Calculated properties

According to r²SCAN with HSE06 band edges, interstitial H in MoN2 (P63/mmc) (in the growth that favours it most) has a formation energy (EF = Eg/2) of 3.07 eV.

According to r2SCAN, a (213̄0)-oriented surface of silica (SiO₂) (P6₃22, no. 182) (outermost layer O, subsurface Si₂O, O and O) has an occupied surface-state energy relative to the VBM of 2.06 eV, an empty surface state depth below EC of 0.41 eV and a tensile surface stress τ averaged over in-plane directions of 2.0 N/m.

At the r²SCAN with HSE06 band edges level, Ce replacing Ca (Ce_Ca) in Hf₄Ca₃SrO₁₂ (Pm, no. 6) (1b site (0.98, 0.5, 0.91)) shows a (2+/+) double donor level above the valence band of 2.74 eV, a (2+/+) double donor level below the conduction band of 3.33 eV, a (+/0) donor level above the valence band of 5.60 eV and a (+/0) donor level below the conduction band of 0.47 eV.

At the r2SCAN level, a (100)-oriented surface of Cr₆YGe₆ (Amm2, no. 38) (outermost layer a half-occupied layer of YGe₂, subsurface 3 Cr) shows an Y surface-atom displacement along the outward normal, referenced to the slab center of -0.05 Å and a Ge surface-atom displacement along the outward normal, referenced to the slab center of -0.07 Å.

At the r2SCAN level, a complex of Cl replacing C and Ti replacing Si (Cl_C–Ti_Si) in 4H-silicon carbide shows a lowest energy found at a separation of 3.15 Å relative to the nearest-neighbor pair (charge state +3) of 0.97 eV, a lowest energy found at a separation of 3.61 Å relative to the nearest-neighbor pair (charge state +3) of 1.14 eV and a lowest energy found at a separation of 4.4 Å relative to the nearest-neighbor pair (charge state +3) of 1.21 eV.

According to r2SCAN, a (100)-oriented surface of cubic perovskite cesium strontium fluoride (outermost layer SrF₂, subsurface CsF, from the bulk band edges) has an electron affinity of -0.52 eV.

According to r²SCAN with HSE06 band edges, a native O interstitial (Oᵢ) in WY₆O₁₂ (R3̄, no. 148) (growth conditions most conducive to defect formation) has a formation energy (EF = Eg/2) of 1.59 eV.

According to r²SCAN with HSE06 band edges, Mn replacing Si (Mn_Si) in BaSi₇N₁₀ (Pc, no. 7) (site at 0.42 0.03 0.34, multiplicity 2, Wyckoff letter a) (remark: further charges may be stable) has a (+/0) donor level above the valence band of 1.60 eV, a (+/0) donor level below the conduction band of 3.68 eV, a (0/−) acceptor level above the valence band of 2.44 eV, a (0/−) acceptor level below the conduction band of 2.83 eV, a (−/2−) double acceptor level above the valence band of 3.16 eV and a (−/2−) double acceptor level below the conduction band of 2.12 eV.

According to r2SCAN, a complex of C replacing O and Zr replacing In (C_O–Zr_In) in bixbyite indium(III) oxide (remark: C_O–Zr_In(+7) may not be converged; C_O(+6) may not be converged) has a binding energy for (C_O–Zr_In)⁷⁺ formed from C_O⁶⁺ + Zr_In⁺ (> 0 is attractive) of -2.29 eV.

According to r2SCAN, a neutral Rh vacancy in NdRh2P2 (P4/nmm) (site 2a at 0.75 0.25 0, Rh-rich) has a formation enthalpy of 1.65 eV.

According to r²SCAN with HSE06 band edges, H at an interstitial site (Hᵢ) in NiAgSbS₃ (P2₁2₁2₁, no. 19) (growth conditions most conducive to defect formation) (remark: further charges may be stable) has a formation energy (EF = Eg/2) of 1.20 eV.

At the HSE06 level, a Sc vacancy (V_Sc) in spinel Sc₂CdSe₄ (remark: further charges may be stable) shows a (2+/+) double donor level above the valence band of 0.27 eV, a (2+/+) double donor level below the conduction band of 1.09 eV, a (+/3−) transition level above the valence band of 0.86 eV and a (+/3−) transition level below the conduction band of 0.50 eV.

At the r2SCAN level, a (001)-oriented surface of Ru₂YGe₂ (I4/mmm, no. 139) (outermost layer a half-occupied layer of Y, subsurface Ge) shows a surface formation energy of 1.29 J/m^2.

At the r²SCAN with HSE06 band edges level, Al on Cu's site in CuHg2AlS4 (I-4) (in the growth that favours it most) (remark: further charges may be stable) shows a charge-state +2 formation energy (EF at the VB maximum) of -1.23 eV, a charge-state +1 formation energy (EF at the VB maximum) of 0.07 eV and a charge-state 0 formation energy (EF at the VB maximum) of 1.40 eV.

According to PBE0, a complex of a B vacancy and a N vacancy (V_B–V_N) in zinc-blende boron nitride (remark: v_B(-3) may not be converged; v_N can rearrange into a lower defect) has a binding energy for (V_B–V_N)²⁻ formed from V_B³⁻ + V_N⁺ (> 0 is attractive) of 4.08 eV.

At the r²SCAN with HSE06 band edges level, S on As's site in ZnAs2 (P21/c) (site 4e at 0.07 0.74 0.89, in the growth that favours it most) shows a charge-state +1 formation energy (EF at the VB maximum) of 1.09 eV and a charge-state -1 formation energy (EF at the VB maximum) of 2.43 eV.